orthorhombic W<sub>3</sub>O<sub>8</sub> (space group Cmmm) was studied in DFT-r2SCAN (remark: the magnetic order is undecided), where its maximum local moment m<sub>max</sub> equals 0.42 Bohr magnetons, its magnetization equals 0.10 T, its unsigned degree of spin polarisation at E<sub>F</sub> equals 35 % and its energy advantage of parallel spin alignment over the best alternative arrangement equals -1 meV per magnetic atom.

Within r2SCAN+rVV10, monoclinic ordered CuGaTe<sub>1.5</sub>Se<sub>0.5</sub> (space group C2) is found to have a density ρ of 5.92 g/cc, a ΔE vs. competing phases of 12 meV per atom and a cohesive energy (E<sub>coh</sub>) of 3.42 eV/atom.

cubic Pd<sub>7</sub>In (space group Fm-3m) was studied in DFT-r2SCAN, where its total magnetic moment per atom equals 0.00 Bohr magnetons per atom.

Cu2CdGeSeS3 (space group Cm, #8) was studied in DFT-r2SCAN, where its density ρ equals 4.93 g/cc, its ΔE vs. competing phases equals 14 meV per atom and its cohesive energy (E<sub>coh</sub>) equals 3.50 eV/atom.

La2MgMoO6 (space group P-1) was studied in r2SCAN+U, where its density ρ equals 6.47 g/cc and its ΔE vs. competing phases equals -8 meV per atom.

The (101) surface plane of tetragonal Y<sub>4</sub>Cu<sub>2</sub>AuSb<sub>8</sub> (space group I-42m) was studied in DFT-r2SCAN (remark: on (101), O next to Y, H to Sb), where its r2SCAN final-state (FS) energy of H<sub>2</sub>O split into neighbouring adsorbates equals -0.64 eV.

Within an estimate of Ce³⁺'s light (r2SCAN+U ΔSCF and a learned potential's force constants, scaled to measurement), SrAl4O7 (space group C2/c) is found to have an estimated Ce³⁺ 5d→4f emission energy of 3.80 eV.

Within DFT-r2SCAN, a neutral vacant potassium site in K3AuTe (space group #62) (μ_K at the K-rich limit) is found to have an E<sub>f</sub> of 2.63 eV.